Calculated properties

B1 MgO with 1 substitutional Be on the Mg sublattice per 16-formula-unit supercell, epitaxial (111) film, 0% in-plane biaxial strain, R3m symmetry, axes a<sub>pc</sub> ≤ b<sub>pc</sub> ≤ c<sub>pc</sub>; r²SCAN+rVV10 (remark: not checked against measurements; includes local shifts around the defects); mean polar displacement Δ_Mg along a 0.017 Å; mean polar displacement Δ_Mg along b 0.017 Å; mean Mg polar displacement along the c axis 0.017 Å; formal-charge ionic polarization 11.3 μC cm⁻²